Relaxed structures from a DFT study of Re on Si's site in SiGe (F-43m)

They can include metastable forms and reference structures, such as a clean host or a free molecule. Learned potentials proposed many of the starting structures, and made any amorphous part.

A periodic cell (Ge128ReSi127, charge +1, net moment 2 μB), relaxed in r2SCAN:
256
Lattice="-11.0935 11.0935 11.0935 11.0935 -11.0935 11.0935 11.0935 11.0935 -11.0935" pbc="T T T"
Si 9.706 9.709 -9.706
Ge 8.318 8.323 -8.32
Si 9.702 6.94 -6.929
Si 6.931 9.709 -6.933
Ge 8.319 5.547 -5.546
Ge 13.873 5.555 -5.539
Ge 5.547 8.319 -5.548
Ge 11.093 8.323 -5.545
Ge 8.32 11.092 -5.547
Si 4.157 4.16 -4.158
Si 9.702 4.164 -4.154
Si 15.252 4.159 -4.156
Si 6.932 6.934 -4.159
Si 12.474 6.937 -4.156
Si 9.706 9.709 -4.158
Si 6.936 12.486 -4.163
Ge 2.772 2.772 -2.773
Ge 8.318 2.773 -2.77
Ge 13.867 2.774 -2.769
Ge 5.547 5.545 -2.774
Ge 11.093 5.548 -2.77
Ge 2.779 8.312 -2.781
Ge 8.321 8.319 -2.774
Ge 5.554 11.087 -2.781
Si 4.159 1.388 -1.386
Si 9.706 1.387 -1.384
Si 15.253 1.386 -1.384
Si 1.385 4.158 -1.387
Si 6.931 4.16 -1.384
Si 12.479 4.161 -1.384
Si 18.025 4.158 -1.387
Si 4.159 6.929 -1.386
Si 9.706 6.935 -1.384
Si 15.251 6.932 -1.387
Si 6.937 9.707 -1.386
Si 4.175 12.498 -1.402
Si 1.404 15.269 -1.402
Ge 2.773 0 0
Ge 8.319 0 0.001
Ge 13.867 0 0.001
Ge 19.413 0.001 0.001
Ge -0.001 2.773 0
Ge 5.546 2.772 0.001
Ge 11.093 2.774 0.001
Ge 16.64 2.773 0.001
Ge 2.773 5.542 0
Ge 8.32 5.546 -0.001
Ge 13.866 5.547 0.001
Ge 5.554 8.312 -0.006
Ge 11.094 8.32 0.001
Ge 2.801 11.066 -0.028
Ge 8.324 11.093 0
Ge 5.558 13.868 -0.001
Ge 2.774 16.652 -0.001
Ge -0.001 19.418 0
Si 4.16 -1.385 1.386
Si 9.706 -1.387 1.386
Si 15.253 -1.387 1.388
Si 1.386 1.387 1.387
Si 6.933 1.387 1.387
Si 12.48 1.387 1.387
Si 18.026 1.387 1.387
Si -1.388 4.158 1.386
Si 4.16 4.158 1.387
Si 9.706 4.16 1.388
Si 15.253 4.16 1.386
Si 1.386 6.926 1.387
Si 6.936 6.93 1.392
Si 12.48 6.933 1.387
Si 4.175 9.691 1.405
Si 9.708 9.706 1.387
Re 1.386 12.48 1.387
Si 6.94 12.48 1.387
Si -1.403 15.269 1.405
Si 4.175 15.269 1.369
Si 1.386 18.034 1.387
Ge 2.773 -2.769 2.774
Ge 8.32 -2.772 2.774
Ge 13.866 -2.773 2.772
Ge -0.001 0 2.774
Ge 5.546 0.001 2.773
Ge 11.093 0 2.773
Ge 16.64 0 2.772
Ge -2.774 2.772 2.773
Ge 2.773 2.773 2.774
Ge 8.319 2.773 2.772
Ge 13.867 2.774 2.773
Ge -0.001 5.542 2.774
Ge 5.547 5.543 2.774
Ge 11.093 5.547 2.772
Ge 16.639 5.546 2.774
Ge -2.782 8.312 2.78
Ge 2.774 8.308 2.775
Ge 8.323 8.319 2.774
Ge -0.028 11.066 2.801
Ge 5.558 11.092 2.775
Ge 2.801 13.895 2.801
Ge -0.002 16.652 2.775
Si 4.159 -4.156 4.16
Si 15.251 -4.159 4.161
Si 1.385 -1.385 4.161
Si 6.931 -1.387 4.158
Si 12.479 -1.387 4.158
Si -1.387 1.388 4.16
Si 4.159 1.385 4.16
Si 9.706 1.386 4.158
Si 15.253 1.387 4.158
Si -4.159 4.16 4.158
Si 1.387 4.158 4.161
Si 6.934 4.158 4.161
Si 12.48 4.161 4.158
Si -1.387 6.929 4.159
Si 4.164 6.927 4.164
Si 9.708 6.932 4.161
Si 1.404 9.691 4.176
Si 6.939 9.703 4.164
Si -1.403 12.498 4.176
Si 4.175 12.462 4.176
Si 1.368 15.269 4.176
Ge 8.321 -5.546 5.548
Ge 13.867 -5.548 5.546
Ge 5.547 -2.772 5.548
Ge 11.093 -2.774 5.544
Ge 2.772 0.001 5.547
Ge 8.318 0 5.544
Ge 13.867 0 5.543
Ge 0 2.772 5.547
Ge 5.545 2.774 5.546
Ge 11.092 2.774 5.543
Ge 16.641 2.773 5.544
Ge -2.775 5.545 5.548
Ge 2.773 5.543 5.548
Ge 8.318 5.548 5.545
Ge 13.866 5.548 5.544
Ge -5.549 8.319 5.548
Ge 5.547 8.319 5.548
Ge 11.092 8.321 5.546
Ge 8.323 11.093 5.548
Ge -0.007 8.312 5.555
Ge -2.782 11.087 5.555
Ge 2.774 11.092 5.559
Ge -0.002 13.868 5.559
Ge 5.554 13.873 5.555
Si 6.932 -4.161 6.933
Si 12.474 -4.164 6.93
Si 4.157 -1.387 6.932
Si 9.702 -1.391 6.927
Si 15.252 -1.386 6.93
Si 1.386 1.387 6.934
Si 6.929 1.381 6.93
Si 12.48 1.387 6.926
Si -1.385 4.16 6.932
Si 4.16 4.158 6.935
Si 9.707 4.159 6.93
Si 15.257 4.164 6.927
Si -4.16 6.934 6.933
Si 1.392 6.93 6.937
Si 6.934 6.932 6.934
Si 12.485 6.937 6.93
Si -6.934 9.709 6.932
Si -1.387 9.707 6.938
Si 4.164 9.703 6.94
Si 9.708 9.706 6.935
Si -4.164 12.486 6.937
Si 1.386 12.48 6.941
Si 6.936 12.475 6.937
Ge 8.32 -8.319 8.321
Ge 11.093 -5.55 8.319
Ge 5.547 -5.546 8.322
Ge 2.774 -2.772 8.321
Ge 8.319 -2.774 8.32
Ge 0 0 8.32
Ge 5.543 0 8.319
Ge 11.092 -0.001 8.308
Ge -2.771 2.773 8.319
Ge 2.772 2.773 8.32
Ge 8.312 2.78 8.312
Ge 13.867 2.774 8.308
Ge -5.547 5.547 8.32
Ge -0.002 5.546 8.321
Ge 5.545 5.548 8.319
Ge 11.087 5.555 8.312
Ge -8.321 8.323 8.319
Ge -2.775 8.319 8.322
Ge 2.773 8.319 8.324
Ge 8.318 8.322 8.319
Ge -5.548 11.092 8.321
Ge -0.001 11.093 8.325
Ge 5.547 11.093 8.324
Si 9.706 -9.708 9.707
Si 9.702 -4.166 9.703
Si 1.385 -1.387 9.707
Si 6.927 -1.391 9.703
Si 12.462 -1.402 9.692
Si -1.385 1.387 9.706
Si 4.157 1.386 9.706
Si 9.691 1.369 9.692
Si -4.154 4.164 9.703
Si 1.387 4.16 9.707
Si 6.929 4.159 9.708
Si -6.93 6.94 9.703
Si -1.385 6.935 9.707
Si 4.16 6.932 9.709
Si 9.707 6.937 9.708
Si -9.707 9.709 9.706
Si -4.159 9.709 9.707
Si 1.387 9.706 9.709
Si 6.934 9.706 9.709
Ge 8.318 -5.55 11.094
Ge 5.543 -2.774 11.094
Ge 11.092 -2.786 11.093
Ge 2.772 0 11.093
Ge 8.307 -0.001 11.093
Ge 0 2.774 11.093
Ge 5.542 2.774 11.093
Ge 11.065 2.801 11.066
Ge -2.771 5.548 11.094
Ge 2.772 5.547 11.094
Ge 8.312 5.555 11.087
Ge -5.546 8.323 11.094
Ge 0 8.32 11.095
Ge 5.545 8.321 11.093
Si 6.929 -4.164 12.475
Si 4.157 -1.387 12.48
Si 9.691 -1.402 12.463
Si 1.386 1.387 12.48
Si 6.925 1.387 12.48
Si -1.385 4.161 12.48
Si 4.157 4.161 12.481
Si -4.157 6.937 12.475
Si 1.386 6.933 12.48
Si 6.929 6.937 12.486
Ge 2.772 -2.773 13.866
Ge 0 0 13.867
Ge 5.542 0 13.867
Ge -2.77 2.774 13.868
Ge 2.772 2.774 13.867
Ge 8.307 2.774 13.868
Ge 0 5.547 13.867
Ge 5.543 5.548 13.867
Ge -5.54 5.555 13.873
Si 4.16 -4.159 15.252
Si 1.387 -1.387 15.254
Si 6.929 -1.386 15.253
Si -1.385 1.386 15.254
Si 4.157 1.387 15.254
Si -4.157 4.159 15.253
Si 1.385 4.16 15.254
Si 6.927 4.164 15.258
Si -1.388 6.932 15.252
Ge 2.772 0 16.64
Ge 0 2.773 16.64
Ge 5.543 2.773 16.641
Si 1.386 1.387 18.027
Si -1.388 4.158 18.026
Ge 0 0.001 19.414

A periodic cell (Ge128ReSi127, net moment 1 μB), relaxed in r2SCAN:
256
Lattice="-11.0935 11.0935 11.0935 11.0935 -11.0935 11.0935 11.0935 11.0935 -11.0935" pbc="T T T"
Si 9.707 9.707 -9.707
Ge 8.321 8.32 -8.319
Si 9.707 6.933 -6.933
Si 15.251 6.933 -6.933
Si 6.934 9.707 -6.933
Ge 8.321 5.546 -5.545
Ge 13.865 5.546 -5.547
Ge 5.55 8.319 -5.545
Ge 11.092 8.32 -5.546
Ge 8.321 11.093 -5.547
Ge 5.559 13.874 -5.545
Si 4.16 4.158 -4.16
Si 9.707 4.159 -4.159
Si 15.251 4.159 -4.16
Si 6.934 6.933 -4.159
Si 12.48 6.933 -4.16
Si 4.172 9.706 -4.151
Si 9.707 9.706 -4.159
Si 6.938 12.481 -4.159
Si 4.16 15.252 -4.162
Ge 2.772 2.773 -2.774
Ge 8.319 2.773 -2.772
Ge 13.866 2.773 -2.773
Ge 5.545 5.547 -2.774
Ge 11.093 5.547 -2.773
Ge 16.636 5.545 -2.771
Ge 2.778 8.323 -2.77
Ge 8.321 8.319 -2.772
Ge 5.558 11.094 -2.766
Ge 2.774 13.869 -2.771
Si 4.157 1.386 -1.387
Si 9.704 1.385 -1.385
Si 15.254 1.387 -1.388
Si 1.388 4.159 -1.385
Si 6.932 4.16 -1.387
Si 12.481 4.161 -1.387
Si 4.16 6.934 -1.385
Si 9.707 6.933 -1.385
Si 15.251 6.934 -1.385
Si 1.385 9.707 -1.387
Si 6.939 9.705 -1.381
Si 4.16 12.478 -1.387
Si 4.158 18.026 -1.388
Ge 2.772 0 0
Ge 19.415 0.001 -0.001
Ge -0.001 2.773 0
Ge 5.543 2.775 -0.001
Ge 11.091 2.775 -0.001
Ge 16.639 2.773 0.001
Ge 2.772 5.548 0.001
Ge 8.319 5.546 0.001
Ge 13.866 5.547 0.002
Ge 5.548 8.32 0.002
Ge 11.093 8.32 0.002
Ge 2.773 11.093 -0.001
Ge 8.323 11.094 0.004
Ge -0.001 13.866 0.001
Ge 5.546 13.867 0
Ge 2.772 16.64 0
Ge -0.001 19.414 0
Si 4.158 -1.387 1.386
Si 1.386 1.387 1.387
Si 6.927 1.388 1.386
Si 12.496 1.395 1.379
Si 18.028 1.387 1.387
Si -1.387 4.161 1.386
Si 4.157 4.161 1.387
Si 9.704 4.159 1.389
Si 15.254 4.162 1.387
Si 1.385 6.934 1.386
Si 6.933 6.933 1.388
Si 12.478 6.933 1.388
Si -1.388 9.707 1.387
Si 4.159 9.706 1.387
Si 9.708 9.706 1.39
Si 1.386 12.479 1.386
Si 6.931 12.479 1.387
Si -1.386 15.253 1.387
Si 4.158 15.252 1.386
Si 1.385 18.027 1.387
Ge 2.772 -2.774 2.773
Ge 8.314 -2.774 2.773
Ge -0.001 0 2.773
Ge 5.543 0 2.774
Ge 11.088 0.014 2.759
Ge 16.644 0.001 2.773
Ge -2.772 2.774 2.773
Ge 2.772 2.774 2.774
Ge 8.306 2.781 2.773
Ge 13.872 2.776 2.777
Ge -0.001 5.548 2.774
Ge 11.092 5.546 2.775
Ge 5.542 5.55 2.773
Ge -2.774 8.321 2.774
Ge 2.771 8.321 2.773
Ge 8.319 8.32 2.775
Ge 13.865 8.319 2.775
Ge 0 11.093 2.773
Ge 5.545 11.093 2.774
Ge -2.771 13.863 2.773
Ge 2.772 13.866 2.774
Ge 8.317 13.866 2.773
Ge -0.001 16.64 2.774
Ge 5.543 16.639 2.772
Si 1.386 -1.387 4.16
Si 6.93 -1.387 4.16
Re 12.479 -1.387 4.161
Si -1.387 1.387 4.16
Si 4.158 1.387 4.161
Si 9.692 1.395 4.161
Si 15.266 1.395 4.16
Si -4.154 4.166 4.158
Si 1.385 4.161 4.16
Si 6.925 4.166 4.163
Si 12.479 4.159 4.161
Si -1.386 6.936 4.16
Si 4.157 6.936 4.161
Si 9.705 6.933 4.161
Si -4.161 9.707 4.161
Si 1.385 9.707 4.161
Si 6.932 9.707 4.161
Si -1.386 12.478 4.161
Si 4.157 12.478 4.16
Si -4.154 15.248 4.163
Si 6.925 15.248 4.158
Si 1.386 15.253 4.161
Ge 5.543 -2.773 5.547
Ge 2.772 0 5.548
Ge 8.314 0.001 5.548
Ge -0.001 2.774 5.547
Ge 5.543 2.774 5.548
Ge 11.086 2.776 5.544
Ge 2.771 5.548 5.547
Ge 8.317 5.548 5.548
Ge 13.866 5.546 5.546
Ge -2.771 5.55 5.548
Ge -5.548 8.32 5.546
Ge 0 8.321 5.548
Ge 5.545 8.321 5.547
Ge 11.093 8.319 5.546
Ge -2.774 11.093 5.547
Ge 2.771 11.093 5.548
Ge 8.319 11.094 5.546
Ge -5.546 13.866 5.548
Ge 0 13.866 5.548
Ge 5.542 13.863 5.548
Ge 11.088 -2.788 5.562
Ge 13.87 0.014 5.561
Si 9.704 -6.932 6.932
Si 6.927 -4.161 6.935
Si 12.496 -4.168 6.942
Si 4.158 -1.386 6.934
Si 9.692 -1.386 6.942
Si 1.385 1.387 6.934
Si 6.93 1.387 6.934
Si 12.462 1.395 6.942
Si -1.386 4.161 6.934
Si 4.158 4.161 6.935
Si 9.704 4.162 6.934
Si -4.162 6.933 6.933
Si 1.386 6.934 6.935
Si 6.931 6.935 6.934
Si 12.48 6.933 6.933
Si -1.388 9.706 6.935
Si 4.159 9.707 6.935
Si 9.708 9.707 6.932
Si -4.16 12.479 6.934
Si 1.385 12.479 6.935
Si 6.933 12.481 6.933
Ge 8.319 -8.319 8.321
Ge 11.091 -5.549 8.323
Ge 2.772 -2.773 8.321
Ge 8.306 -2.774 8.328
Ge -0.001 0 8.321
Ge 5.543 0.001 8.322
Ge 11.086 -0.003 8.323
Ge -2.772 2.775 8.322
Ge 2.772 2.773 8.321
Ge 8.319 2.773 8.32
Ge -5.548 5.546 8.321
Ge -0.001 5.548 8.32
Ge 5.545 5.547 8.321
Ge 11.092 5.547 8.32
Ge -2.777 8.32 8.319
Ge 2.773 8.321 8.322
Ge 8.323 8.32 8.317
Ge -5.552 11.094 8.317
Ge -0.002 11.093 8.322
Ge 5.548 11.094 8.32
Si 9.707 -9.706 9.706
Si 6.932 -6.934 9.708
Si 9.704 -4.158 9.706
Si 1.385 -1.387 9.708
Si 6.925 -1.384 9.713
Si -1.386 1.386 9.708
Si 4.158 1.387 9.708
Si 9.704 1.386 9.709
Si -4.161 4.16 9.708
Si 1.383 4.159 9.706
Si 6.933 4.16 9.707
Si 12.477 4.161 9.708
Si -1.389 6.934 9.706
Si 4.16 6.935 9.708
Si 9.707 6.934 9.706
Si -9.708 9.707 9.706
Si -4.168 9.705 9.702
Si 1.386 9.707 9.708
Si 6.939 9.709 9.702
Ge 8.319 -5.547 11.093
Ge 5.542 -2.774 11.097
Ge 11.092 -2.772 11.093
Ge 2.771 0 11.095
Ge 8.317 0 11.095
Ge -0.001 2.773 11.095
Ge 5.545 2.774 11.094
Ge -2.774 5.547 11.095
Ge 2.774 5.545 11.092
Ge 8.322 5.545 11.092
Ge -5.55 8.319 11.093
Ge -0.007 8.323 11.091
Ge 5.558 8.319 11.087
Ge -2.787 11.095 11.087
Ge 2.778 11.09 11.091
Si 6.933 -4.159 12.48
Si 4.157 -1.386 12.483
Si 1.386 1.388 12.481
Si 6.931 1.387 12.482
Si -1.389 4.159 12.481
Si 4.16 4.161 12.483
Si -4.163 6.933 12.48
Si 1.369 6.925 12.473
Si 6.938 6.932 12.48
Si -1.401 9.706 12.472
Si 4.172 9.707 12.472
Ge 5.548 -5.546 13.867
Ge 0 0.001 13.868
Ge 5.545 0 13.868
Ge 2.773 2.774 13.868
Ge -0.007 5.544 13.871
Ge 5.558 5.539 13.866
Ge 2.776 8.306 13.853
Si 4.159 -4.161 15.254
Si 1.385 -1.387 15.254
Si -1.388 1.387 15.254
Si 4.159 1.387 15.254
Si 1.386 4.161 15.254
Si -1.401 6.925 15.254
Si 4.172 6.925 15.254
Ge 2.771 0.001 16.64
Ge -0.002 2.774 16.64
Ge -2.787 5.54 16.642
Ge 2.778 5.544 16.637
Si 4.157 -1.387 18.025
Si 1.385 1.388 18.027
Ge 2.772 -2.774 19.413
Ge 0 0 19.413

A periodic cell (Ge128ReSi127, charge -1), relaxed in r2SCAN:
256
Lattice="-11.0935 11.0935 11.0935 11.0935 -11.0935 11.0935 11.0935 11.0935 -11.0935" pbc="T T T"
Ge 11.091 11.092 -8.319
Si 9.704 6.934 -6.934
Si 9.704 12.48 -6.933
Ge 5.554 13.874 -5.55
Ge 8.319 5.546 -5.545
Ge 13.867 5.548 -5.547
Ge 11.091 8.322 -5.548
Ge 8.315 11.093 -5.547
Si 9.706 4.161 -4.16
Si 15.252 4.16 -4.16
Si 6.93 6.936 -4.163
Si 12.48 6.937 -4.163
Si 4.165 9.712 -4.155
Si 9.704 9.707 -4.16
Si 6.931 12.481 -4.159
Si 4.16 15.252 -4.159
Ge 2.774 2.774 -2.773
Ge 8.32 2.773 -2.773
Ge 13.868 2.774 -2.772
Ge 5.545 5.548 -2.775
Ge 11.094 5.551 -2.777
Ge 8.319 8.319 -2.773
Ge 5.554 11.09 -2.766
Ge 11.092 11.093 -2.774
Ge 2.769 13.874 -2.766
Ge 2.772 19.413 -2.774
Si 4.159 1.387 -1.387
Si 9.705 1.388 -1.385
Si 15.25 1.384 -1.384
Si 1.386 4.154 -1.381
Si 6.931 4.162 -1.388
Si 12.479 4.166 -1.392
Si 18.025 4.159 -1.385
Si 4.157 6.936 -1.389
Si 9.706 6.934 -1.387
Si 6.939 9.707 -1.381
Si 4.16 12.481 -1.388
Si 1.387 15.26 -1.381
Ge 2.774 -0.001 0.001
Ge 13.868 0.001 0.005
Ge 19.412 0.001 0
Ge 0 2.769 0.004
Ge 5.547 2.773 0.001
Ge 11.097 2.781 -0.007
Ge 16.638 2.772 0.002
Ge 2.774 5.546 0
Ge 8.32 5.546 0.001
Ge 13.868 5.546 0
Ge 5.547 8.319 0
Ge 11.094 8.319 0.001
Ge 2.772 11.093 -0.004
Ge 8.324 11.093 0.004
Ge 5.546 13.867 0
Ge 2.772 16.644 0.004
Ge -0.001 19.415 0.001
Si 4.162 -1.386 1.387
Si 9.701 -1.381 1.382
Si 20.797 -1.387 1.387
Si 1.386 1.384 1.39
Si 6.935 1.388 1.386
Si 12.474 1.392 1.382
Si 18.024 1.384 1.39
Si -1.387 4.16 1.388
Si 4.159 4.161 1.387
Si 9.705 4.158 1.386
Si 15.25 4.158 1.39
Si 1.386 6.934 1.385
Si 6.932 6.934 1.387
Si 12.479 6.931 1.387
Si 4.159 9.707 1.385
Si 9.709 9.707 1.39
Si 1.387 12.48 1.385
Si 6.933 12.48 1.388
Si -1.387 15.253 1.387
Si 4.16 15.254 1.388
Si 1.386 18.03 1.39
Ge 2.774 -2.772 2.775
Ge 13.861 -2.768 2.779
Ge 19.409 -2.772 2.775
Ge 5.55 -0.001 2.775
Ge 11.098 -0.005 2.779
Ge 16.635 0.001 2.772
Ge 2.774 2.773 2.775
Ge 8.312 2.781 2.778
Ge 13.868 2.769 2.772
Ge 0 5.548 2.773
Ge 11.094 5.543 2.775
Ge 5.542 5.551 2.774
Ge -2.773 8.321 2.773
Ge 2.771 8.322 2.772
Ge 8.32 8.319 2.775
Ge 13.865 8.319 2.775
Ge 0.001 11.092 2.772
Ge 5.545 11.093 2.773
Ge -2.77 13.863 2.774
Ge 2.772 13.866 2.773
Ge -0.002 16.641 2.775
Si 4.162 -4.16 4.161
Si 9.701 -4.165 4.166
Si 1.386 -1.387 4.16
Si 6.94 -1.387 4.16
Re 12.48 -1.387 4.16
Si 18.019 -1.387 4.16
Si 4.162 1.386 4.16
Si 9.701 1.392 4.155
Si 15.258 1.392 4.165
Si -4.155 4.166 4.161
Si 1.386 4.16 4.16
Si 6.927 4.166 4.16
Si 12.48 4.153 4.16
Si -1.384 6.937 4.16
Si 4.156 6.937 4.161
Si 9.707 6.931 4.16
Si 15.253 6.931 4.161
Si -4.161 9.707 4.16
Si 1.386 9.707 4.16
Si 6.933 9.707 4.16
Si -1.384 12.477 4.161
Si 4.156 12.477 4.16
Si -4.155 15.248 4.16
Si 6.927 15.248 4.161
Si 1.386 15.254 4.16
Ge 13.868 -5.542 5.548
Ge 5.55 -2.772 5.546
Ge 11.098 -2.768 5.542
Ge 16.635 -2.775 5.548
Ge 2.774 -0.001 5.546
Ge 8.324 0.001 5.548
Ge 13.861 -0.005 5.542
Ge -0.002 2.773 5.546
Ge 5.547 2.774 5.548
Ge 11.092 2.769 5.548
Ge 2.772 5.548 5.548
Ge 8.319 5.546 5.548
Ge 13.865 5.543 5.546
Ge -2.77 5.551 5.546
Ge -5.548 8.319 5.546
Ge 0.001 8.322 5.549
Ge 5.545 8.321 5.548
Ge 11.094 8.319 5.546
Ge -2.773 11.093 5.548
Ge 2.771 11.092 5.549
Ge 8.32 11.094 5.546
Ge -5.547 13.868 5.548
Ge 0 13.866 5.548
Ge 5.542 13.863 5.546
Si 9.705 -6.931 6.934
Si 15.25 -6.931 6.931
Si 6.935 -4.161 6.934
Si 12.474 -4.165 6.939
Si 4.162 -1.387 6.933
Si 9.701 -1.392 6.939
Si 1.386 1.384 6.931
Si 6.935 1.384 6.931
Si 12.485 1.392 6.939
Si -1.387 4.161 6.934
Si 4.16 4.16 6.933
Si 9.709 4.158 6.931
Si -4.16 6.934 6.934
Si 1.387 6.934 6.936
Si 6.933 6.933 6.933
Si 12.48 6.931 6.933
Si -1.387 9.707 6.936
Si 4.159 9.706 6.936
Si 9.709 9.707 6.931
Si -4.161 12.48 6.933
Si 1.386 12.48 6.936
Si 6.932 12.48 6.934
Ge 8.32 -8.319 8.32
Ge 11.097 -5.554 8.328
Ge 5.547 -5.546 8.32
Ge 2.774 -2.772 8.32
Ge 8.312 -2.769 8.328
Ge 13.868 -2.775 8.316
Ge 5.547 0.001 8.321
Ge 11.092 0.001 8.316
Ge -2.775 2.773 8.32
Ge 2.772 2.769 8.316
Ge 8.321 2.772 8.319
Ge -5.548 5.546 8.32
Ge -0.002 5.546 8.321
Ge 5.546 5.547 8.321
Ge 11.092 5.546 8.321
Ge -2.774 8.319 8.321
Ge 2.772 8.321 8.325
Ge 8.324 8.321 8.316
Ge -5.551 11.093 8.316
Ge 0 11.093 8.325
Ge 5.547 11.095 8.321
Si 9.706 -9.707 9.707
Si 4.159 -4.16 9.707
Si 9.705 -4.161 9.705
Si 1.386 -1.387 9.707
Si 6.927 -1.387 9.713
Si 12.48 -1.387 9.7
Si -1.387 1.387 9.707
Si 4.16 1.386 9.707
Si 9.709 1.384 9.704
Si -4.159 4.162 9.709
Si 1.387 4.154 9.701
Si 6.934 4.158 9.705
Si -6.934 6.934 9.707
Si -1.384 6.936 9.71
Si 4.16 6.933 9.709
Si 9.707 6.933 9.707
Si -9.707 9.707 9.707
Si -4.167 9.707 9.701
Si 1.386 9.707 9.714
Si 6.939 9.706 9.701
Ge 8.32 -5.546 11.093
Ge 5.542 -2.773 11.098
Ge 11.094 -2.772 11.09
Ge 2.772 0.001 11.095
Ge 8.319 0.001 11.093
Ge -0.002 2.774 11.093
Ge 5.546 2.774 11.094
Ge 11.092 2.774 11.093
Ge -2.772 5.548 11.095
Ge 2.769 5.539 11.086
Ge 8.319 5.547 11.094
Ge -5.547 8.319 11.093
Ge -0.002 8.319 11.098
Ge 5.554 8.324 11.086
Ge -2.781 11.09 11.086
Si 6.932 -4.16 12.481
Si 4.156 -1.386 12.483
Si 9.707 -1.387 12.478
Si 1.387 1.389 12.481
Si 6.933 1.386 12.48
Si -1.384 4.163 12.483
Si 4.16 4.162 12.48
Si -4.158 6.936 12.483
Si 1.391 6.928 12.475
Si 6.931 6.933 12.48
Si 4.165 9.702 12.475
Ge 8.319 -8.319 13.866
Ge 5.547 -5.547 13.866
Ge 0.001 0.002 13.868
Ge 5.545 0.001 13.868
Ge -2.774 2.774 13.866
Ge 2.772 2.778 13.868
Ge -5.547 5.546 13.866
Ge 5.554 5.539 13.871
Ge -0.002 5.551 13.866
Ge -2.77 8.319 13.866
Si 4.165 6.928 15.249
Si 1.386 -1.387 15.254
Si -1.387 1.389 15.254
Si 4.159 1.389 15.253
Si 1.386 4.167 15.254
Ge 2.771 0.002 16.639
Ge 0 2.778 16.639
Ge -2.781 5.539 16.637
Si 4.156 -1.387 18.024
Si 1.386 1.389 18.027
Ge 0 0.001 19.413
